Simulation summary

CaMgPt (space group Pnma) was studied in r²SCAN, where its average net Bader charge per Ca atom equals 1.35 e, its average net Bader charge per Mg atom equals 1.44 e and its average net Bader charge per Pt atom equals -2.79 e. Within r²SCAN, Y3RuAu2 (space group P4/mmm, no. 123) is found to have an average net Bader charge per Y atom of 1.65 e, an average net Bader charge per Ru atom of -1.76 e and an average net Bader charge per Au atom of -1.60 e. Within r²SCAN, La4C5Cl2 (space group C2/m) is found to have a N_5d(EF) of La in states/(eV·La atom) of 0.56, a N_4f(EF) of La in states/(eV·La atom) of 0.12, a N_2p(EF) of C in states/(eV·C atom) of 0.22 and a N_3p(EF) of Cl in states/(eV·Cl atom) of 0.024. Within r²SCAN, Sc3Ru3Ge2B (space group P-62m, no. 189) is found to have a dip position in the reflection spectrum of 500 nm and a reflectance at the dip of 47 %. Within r²SCAN+U+rVV10 shifted to the HSE06 gap, CdWF6 (space group C2/m, no. 12) is found to have a refractive index at 589 nm for light polarized along b of 1.61, a RI at 589 nm (vibration direction 38° from a) of 1.66 and an index of refraction at 589 nm for light polarized 49° from the c-axis of 1.71. Within r²SCAN, LaIr3Si2 (space group P6/mmm) is found to have an interband part of Im ε(ω) at a photon energy of 3 eV of 8.9 and an interband part of Im ε(ω) at a photon energy of 5 eV of 7.5. CsVP2O7 (space group P2_1/c, no. 14) was studied in r²SCAN+U, where its formation energy from the elements equals -2.60 eV atom⁻¹. C13H15NO2 (space group P-1) was studied in r²SCAN+rVV10, where its energy above the convex hull equals 225 meV atom⁻¹, its cohesion energy equals 4.82 eV atom⁻¹ and its crystal density equals 1.37 g cm⁻³.